Calculated properties

crystal & space group & system & method & remark & result \\
\hline
IrPdCuAl & No. 216 & uniaxial [110] strain of -0.5% & GAM & - & DOS near E_F (about ±0.2 eV) 0.380 states/eV per atom; average v_F 5.323 10⁵ m/s; total energy per atom referenced to zero strain 0.300 meV per atom; longitudinal stress in uniaxial tension (+) or compression (−) -1.178 GPa \\
Rb2InBiBr4Cl2 & No. 1 & - & DFT (PBEsol) & doubtful & static dielectric constant κ 16.5 \\
ordered GaTe0.75Se0.25 & No. 156 & at 1.5 GPa & r²SCAN+D3(BJ) & - & lowest zone-centre optic mode frequency (negative when imaginary) 22.42 cm⁻¹ \\
Hf2AgCu & No. 99 & - & r2SCAN meta-GGA & - & in-plane ρ_0 × λ (⊥ c) 11.78 10⁻¹⁶ Ω m²; out-of-plane (c-axis) ρλ product 17.97 10⁻¹⁶ Ω m² \\
CuCdAs & P63mc & - & DFT (PBEsol) & without LO-TO splitting & highest Γ-point phonon frequency 205 cm⁻¹ \\
AlTe & Fm-3m & - & rev-vdW-DF2 & - & volume 25.0 Å^3/atom \\
RbScTe2 & No. 194 & +1.6% (0001) biaxial strain, out-of-plane dimension fixed & HSE06 hybrid DFT & - & calculated bandgap energy 1.80 eV \\
MgRuNiAl & F-43m & - & LAK & - & calculated bandgap energy 0.00 eV \\
TaSe2H & R3m & - & rVV10 & - & volume 17.6 Å^3/atom \\
ScInNb2S8 & No. 3 & - & r²SCAN+D3(BJ)-ATM & - & formation energy -1.18 eV atom⁻¹ \\
SrPbSe2 & No. 123 & - & r2SCAN meta-GGA & - & orientationally averaged effective hole mass (harmonic average) 0.163 mₑ \\
ZrPtCuAl & F-43m & - & HISS & without LO-TO splitting & highest Γ-point phonon frequency 261 cm⁻¹ \\